DFT results

According to HSE06, an O atom (bonded to 2 Al at 1.76 to 1.82 Å and 1 Ga at 1.96 Å; 0.9 Å into the amorphous Al2O3 from the interface) in a stack of amorphous InGaZnO4 with an amorphous Al2O3 overlayer (remark: one small model of the interface) has an intrinsic-atomic-orbital (IAO) charge of O (ground state) of -0.88 e. According to PBEsol, an epitaxial two-monolayer Mo film constrained to the in-plane lattice of its W(110) substrate (remark: the added element's arrangement is assumed) has a work function of 4.62 eV. At the RPBE on r²SCAN geometries level, Cu diffusion via vacancies in Ru (P63/mmc) (substitutional on the Ru site, paired with V_Ru) (remark: not checked against measurements) shows a migration barrier (in all three dimensions) of 1.95 eV, a top of the highest hop in which the guest moves (above the lowest guest-vacancy pair) of 1.18 eV and a solute-vacancy binding energy (positive if they attract) of 0.23 eV. At the PBE0-D3(BJ)//ωB97X-D3(BJ) level, gaseous SnCl3(acac) (name: (acetylacetonato)trichlorotin) (remark: not checked against measurements) shows a vertical ionization energy of 9.51 eV, an adiabatic ionization energy of 8.90 eV, a vertical electron affinity of 0.98 eV, an adiabatic electron affinity of 2.02 eV and an anion vertical detachment energy of 3.26 eV. According to r2SCAN, interstitial Cl in amorphous InGaZnO4 (cooled at 270 K/ps) (charge -1, as a chloride ion, with Cl bonded to In at 2.48 Å, In at 2.90 Å) (remark: a learned potential made the glass) has a highest harmonic wavenumber of the defect's atoms, with the host held of 262 cm-1 and a Bader charge of that Cl of -0.67 e. At the ωB97M-V//ωB97X-D3(BJ) level, a ligand-transfer intermediate in the gas-phase reaction WO2Cl2 + AlH3 → WH(O)2Cl + AlH2Cl (2S+1 = 1, both reactant-side and product-side bonds present) (remark: not checked against measurements) shows an enthalpy at 298 K relative to the separated reactants of -92.6 kJ/mol. According to r²SCAN + T-matrix and Boltzmann transport, a Mg(Zn) center in B4 ZnO (charge q = 0, n_def = 1×10²⁰ cm⁻³) (remark: this method missed its lab check; the longest shear waves are probably too slow) has a mean phonon-defect scattering rate from the force-constant change alone (0.5 THz) of 0.0020 ns⁻¹ and a mean phonon-defect scattering rate from the force-constant change alone (1 THz) of 0.021 ns⁻¹. At the PBEsol level, Ti on Rh's site next to a vacancy of Rh in Rh (Fm-3m) (in the lowest form on its migration path) (remark: a rival form or path lies close; this method missed its lab check) shows a lowest principal value of the elastic dipole (positive if it expands the crystal) of -7.8 eV, a middle principal value of the elastic dipole (positive if it expands the crystal) of -6.4 eV and a highest principal value of the elastic dipole (positive if it expands the crystal) of -6.2 eV.